DFT results

- clean (110) surface of tungsten in comparison with amorphous SiO2 bearing 4.1 OH per square nanometer, initial uptake of (diisopropylamino)silane after the inhibitor aniline (100 Pa; a layer with a one-molecule gap in each cell wherever it stays), precursor at 10 Pa: transition-state theory on r2SCAN+rVV10 (no better than guessing on published processes) (remark: this method missed its lab check on sticking probabilities; first steps on ideal surfaces, not a film's selectivity; one patch of a glass that a learned potential made; the reference surface relaxed to a lower form; the slab has a lower form; this approach missed its lab check on selectivity; uptake on W(110) may be too high) log10 of the ratio of the uptake rate on W(110) to that on SiO2 at 150 °C 0.0, log10 of the ratio of the uptake rate on W(110) to that on SiO2 at 250 °C 0.4, log10 of the ratio of the uptake rate on W(110) to that on SiO2 at 350 °C 1.2